Al2AsGaN2 in No. 156, Cd_Al center (site 3 of 4), 1 in 16 by optB86b-vdW -> N(E) within ~0.4 eV of E_F 0.082 states/eV per atom
AgIrMo5Ti in No. 25 by r2SCAN+SOC -> N(E) within ~0.4 eV of E_F 0.925 states/eV per atom
AuPd5 in No. 12 by hybrid DFT (HSE06) -> N(E) within ~0.4 eV of E_F 1.155 states/eV per atom
Nb5S2 in No. 2, S_Nb^0 center (13-fold site), 28-atom cell by DFT (r2SCAN) -> N(E) within ~0.4 eV of E_F 0.653 states/eV per atom